Simulation summary

Formula; Space group; Theory; Remark; Energy of mixing from PtSTe and PtSeTe in the P-3m1 structure [meV/atom]
ordered PtSe0.5S0.5Te; No. 156; PET-OMat-S (machine-learned potential); doubtful: it includes the strain energy of another functional's geometry; 4.617